Compound  Space group  System  Functional  Remark  Result
freestanding corundum-type Al₂O₃ (α phase, R3̄c) nanosheet with (0001) faces and a thickness of 7 cation layers  -  indexed on a 4.8 × 4.8 × 13.0 Å cell, 2×2 cell, bare, doped with 1 In for Al per 78 Å² cell, dopants in the middle layers  r2SCAN+rVV10  not checked against measurements  solution energy (taking up bixbyite In2O3 and giving off corundum) 1.425 eV per In; magnitude of the change on doping in the vacuum-level step 0.21 eV
MoP  P-6m2  WC-type structure, in shear on (0001) along [2-1-10], other stresses relaxed  RPBE  not checked against measurements; in r2SCAN an instability sets in before the peak  engineering shear strain at the peak stress 28 %